Crystal, Space group, System, Functional, Volume [Å³ per atom]
AlBi2GaSn, #123, 2 + 2 superlattice, PET-OMAD-S (machine-learned potential), 26